Computed values

In adatom on W(100) / r²SCAN+rVV10 (remark: this method missed its lab check on barriers; the slab's magnetism may be an artefact) / second-lowest directional hopping barrier for surface diffusion 1.193 eV / activation energy for adatom exchange with a surface atom 1.746 eV